First-principles data

P at the Σ7 (0001) twist grain boundary in hcp Ru, 1 solute atom per 1.33 nm²
functional: RPBE
remark: the same calculation in r2SCAN missed its lab check
lowest segregation energy, referenced to a substitutional site in bulk Ru (negative values favour segregation): -1.07 eV